Calculated properties

crystal  symmetry  case  method  remark  result
monoclinic ZrO2  P2_1/c  point defect Ag_{Zr}, charge +2, spin 1/2, about C1 symmetry, nucleus: Ag with 6 O at 1.96 to 2.10 Å, part of the defect, 2.87 Å from the atom with the most spin  hybrid DFT (HSE06)  transition-metal guests' couplings missed their lab check; a lower, rearranged state exists  ¹⁰⁷Ag A-tensor principal component (smallest in magnitude) 2.75 MHz; second-strongest principal component of the silver-107 hyperfine interaction 3.14 MHz; strongest principal component of the silver-107 hyperfine interaction 3.42 MHz; A_iso,cp(¹⁰⁷Ag) 0.02 MHz
the gas-phase ligand exchange Ti(CH3)Cl3 + Al(N(CH3)2)3 → Ti(N(CH3)2)Cl3 + Al(N(CH3)2)2(CH3)  -  -  r2SCAN-D4//ωB97X-D3(BJ)  not checked against measurements  activation enthalpy at 298 K relative to the separated reactants on the singlet surface -10.9 kJ/mol
NaCl  Fm-3m  under [100] uniaxial tensile stress  DFT (r2SCAN)  not checked against measurements; in r2SCAN an instability sets in before the peak  nominal tensile strain at the stress maximum 16.2 %
uncovered (110) surface of TiO2 with the rutile structure  -  ordered monolayer of the phosphonic acid C7H9O3P (R-PO(OH)2 → RPO3H* + H*, R = benzyl, H* on a surface anion)  optB88-vdW on rev-vdW-DF2 geometries  not checked against measurements; sensitive to the slab's thickness; a small difference, which magnifies errors; at one density or more, protons moved, so the layer isn't quite the equation's product  ΔE per added molecule (2.61 → 3.49 molecules/nm², ΔE < 0 favorable) -2.4 eV
Al7BN8  Cm  Ir on Al's site, an ordered alloy, on the 4b site with 4 N neighbours at a mean 1.90 Å  DFT (r2SCAN)  -  dNN(Ir–N) at q = -4 2.11 Å; iridium displacement from the lattice site in the -4 charge state 0.67 Å
LaCl3(10-10)  -  reaction La* + 3 Cl* + CF3COOH(g) → La vacancy + LaCl2(CF3COO)(g) + HCl(g) at a top La atom (originally bonded to 8 Cl), lateral cell area of 1.96 nm²  r2SCAN+rVV10  this method missed its lab check on which materials etch  overall ΔE per removed atom 4.68 eV
4H-SiC  -  Sc_{Si}-F_{C} complex, 4H polytype, charge +1, spin 1/2, on the hexagonal site of C and the quasi-cubic site of Si, about Cs symmetry, nucleus: F with 2 Si at 1.88 to 1.89 Å and 1 Sc at 2.12 Å, part of the defect, 2.66 Å from the atom with the most spin  PBEsol on HSE06 geometries  -  Voronoi spin population of the atom 0.102 electrons
α-cristobalite SiO2(101) with 4.9 single silanols per nm²  -  band of the antisymmetric N-C stretch of CH3 bonded to N (mixed with the rock of CH3 bonded to N; 3 modes per cell) at the reacting site after the step Zr-O-H* + Hf(NMe2)4 → Zr-O-Hf(NMe2)3* + HNMe2 (earlier: ZrCl4 binds at O-H and loses Cl as HCl, then H2O replaces the grafted group's Cl with OH, releasing HCl (three times)), 1.6 nm² cell  rev-vdW-DF2  not checked against measurements; the product may have lower forms  out-of-plane IR intensity per cell 21 km/mol
(001)-oriented silicon (2×1 surface, bare apart from the active site)  -  band of the symmetric Si-H stretch of SiH2 bonded to two Ge (one mode per cell) at the reacting site before the step SiH2* → SiH* + H* (bridging neighbouring atoms of two dimers in one row (Ge and Ge)), lateral cell size 2.4 nm²  DFT (PBEsol)  -  mean bond distance of the stretching bonds 1.506 Å
N on Si's site with added H near the interface of pseudomorphic Si0.75Ge0.25 on Si(001)  -  depth in Si0.75Ge0.25 = 7.9 Å, relative to interface 1  hybrid DFT (HSE06)  one site in one model  integrated spin density in charge state +1 1 μ_B; highest Hirshfeld atomic spin density, on Ge, q = +1 0.41 μ_B
thermal ALD cycle TaBr5 → purge → Al(CH3)3 → purge for Al3Ta on the Al-terminated (110) surface of Al3Ta  -  doses: 10 Pa for 2 s then 100 Pa for 10 s, with 5 s purges  a mean-field microkinetic model on RPBE//rev-vdW-DF2 (worse than guessing on published processes)  this model missed its lab check; saturation is unsure, as dense layers rebuild the surface; growth, off the film's composition, with solid TaC favoured; the amount may depend on the film's assumed reach; the co-reactant alone keeps depositing its own metal  net Al GPC at 400 °C 2.8 atoms/nm²; net Ta GPC at 400 °C 4.1 atoms/nm²
pristine Co(0001)  -  surface Co atom (bonded to 9 Co, and to C and Ga of the adsorbate; 0.2 Å above the adsorbate-free surface's top heavy atom) beside intact adsorbed GaMe3, θ = 1.19 nm⁻²  RPBE ΔSCF on r2SCAN+rVV10 geometries  its lab check passed, but had no case like this; at best metastable, as a reacted form is lower; about the mean of a spin-split line  Co 2p3/2 chemical shift referenced to the substrate's own Co 2p3/2 line -0.17 eV
sublimation 1/2 Ga2(NHtBu)2(NMe2)4(s) → GaC8H22N3(g)  -  hypothetical molecular crystal isostructural with its aluminum counterpart, space group P21/c, 2 formula units per primitive cell  r2SCAN-D4//rev-vdW-DF2  the same calculation in rev-vdW-DF2 missed its lab check on differences between like compounds  electronic energy change on sublimation (no vibrational terms) 167.0 kJ/mol; estimated sublimation enthalpy ΔH_sub at 298 K (static ΔE_sub − 2RT) 162.1 kJ/mol
octafluorocyclobutane adsorbed on fluorinated wurtzite ZnO(10-10), with 11.9 F per nm²  -  coverage 0.75 per nm², intact  HSE06-D3//r2SCAN+rVV10  not checked against measurements; the surface is metastable, as it has a lower form  ΔE_ads (negative means binding) -0.35 eV
OH⁻-mediated scission of the Si–Sb bond in SiF3–SbH2 in water (Si:Sb cluster model)  -  associative pathway, 3 additional explicit waters, etchant concentration 1 mol/L  LC-ωPBE-D3(BJ)/SMD//B3LYP-D4  this method missed its lab check  Gibbs free energy of the reactant complex relative to the separated reactants at 25 °C 35.3 kJ/mol; ΔG for forming the first intermediate, an adduct, from the separate reactants at 25 °C -63.1 kJ/mol; ΔG_TS2 relative to the free reactants (Si-Sb breaking, T = 25 °C) -20.8 kJ/mol; ΔG(IM2) relative to isolated reactants (bond cleaved, new group on central atom, T = 25 °C) -44.0 kJ/mol; ΔG(isolated reactants → IM3) at 25 °C (bond broken and new group on the center in IM3) -28.6 kJ/mol; ΔG‡ of TS4 (H transfer) measured from the separated reactants at 25 °C -19.0 kJ/mol
ZrN (100) surface, bare before adsorption, with 4.8 × 10¹⁴ Cl atoms/cm² adsorbed  -  removal of one surface atom as ZrCl(g), lateral cell area of 0.84 nm²  rev-vdW-DF2//r2SCAN+rVV10  not checked against measurements; an upper bound  minimum removal energy over the sites sampled, any ligands coming from the surface 8.60 eV
GeSe2 in the amorphous state  -  one H2O molecule, static structure, most stable location in one simulation box, center-to-nearest-atom distance in undisturbed glass: 2.76 Å, shortest contact: H···Se 2.35 Å  r2SCAN+rVV10  a learned potential made the glass  harmonic wavenumber ν̃ of the 7th highest guest mode in a rigid glass matrix 210 cm-1; harmonic wavenumber ν̃ of the 8th highest guest mode in a rigid glass matrix 160 cm-1; harmonic wavenumber ν̃ of the 9th highest guest mode in a rigid glass matrix 90 cm-1
the aqueous equilibrium [Rh(H2O)6]³⁺ + NO3⁻ ⇌ [Rh(NO3)(H2O)5]²⁺ + H2O  -  ligand, in any protonation state: nitrate  DLPNO-CCSD(T)/CBS//B3LYP-D4 plus ωB97M-V/SMD solvation with no outer waters  the same calculation in ωB97M-V/SMD missed its lab check; the method's mean absolute error on like measurements is 9.5 log units  log10 of the association constant at 25 °C 9.0
reaction RhCl3* → RhCl2* + Cl* on Si-terminated MnP-type RhSi(011) (axes b < a < c) precovered with 7.6 Cl per nm²  -  simulation cell of 1.58 nm² in the surface plane  harmonic transition-state theory on RPBE//rev-vdW-DF2  the layer rearranges into a higher form than its reference, and a lower one may exist; any barrier to entering the layer is left out; may be too fast, as any rise to the separated fragments isn't counted  log10(sr) at 300 °C, with sr the reactive sticking coefficient without blocking by the layer -11.4
wurtzite AlN  P6_3mc  Ti_{Al}-Hf_{Al} complex, charge 0, spin 1, about C1 symmetry, nucleus: Ti with 4 N at 1.99 to 2.11 Å, part of the defect and with the most spin  PBEsol on HSE06 geometries  -  Voronoi spin population of the atom 1.099 electrons
monoclinic HfO2  P21/c  C on O's site next to Ca on Hf's site, charge -1, spin 1/2, on the O site with 3 Hf at a mean 2.08 Å, about C1 symmetry, nucleus: O with 3 Hf at 2.04 to 2.14 Å, 2.72 Å from the atom with the most spin  DD-PBE0 on HSE06 geometries  the sign means little, as η is near 1  ¹⁷O quadrupole coupling constant -0.71 MHz
LaAlO3 in the amorphous state  -  one N2 molecule, at one cell's bottleneck, in a ring of 5 Al and 5 O atoms, centred 1.68 Å from the nearest atom of the undisturbed glass, closest contact N to O 2.39 Å  PBE0-D3(BJ) on r2SCAN+rVV10 geometries  not checked against measurements; a learned potential made the glass; bonds of the glass change  permeation energy barrier ΔE_perm (top of the easiest pathway through the glass, with the free gas as zero) 2.75 eV; migration barrier from the lowest-energy site to the highest saddle point on the most favorable path through the glass 2.09 eV
the reaction SiH2I2* → SiHI2* + H* on Si-terminated NbSi2(10-12) precovered with 7.8 CH3 per nm²  -  1.53 nm² cell  RPBE//rev-vdW-DF2  the surface itself rearranges; the layer rearranges into a higher form than its reference, and a lower one may exist; may include a further rebuilding of the surface; any barrier to entering the layer is left out  apparent activation barrier, referenced to the gas-phase reactant 2.39 eV
a-In-Zn-O (cation ratio In:Zn = 1:5)  -  O atom (bonded to 4 Zn; 2.96 Å from the defect) at an O vacancy holding two H (charge +2; as one H on metal and a hydroxyl; the missing O was bonded to 4 Zn; nearest metals Zn at 1.7 Å, Zn at 2.0 Å, Zn at 2.2 Å, Zn at 2.6 Å and In at 3.1 Å)  HSE06 on r2SCAN geometries  such values missed their lab check; a learned potential made the glass; includes a lasting rearrangement of the glass  ¹⁷O QCC (C_Q) -1.44 MHz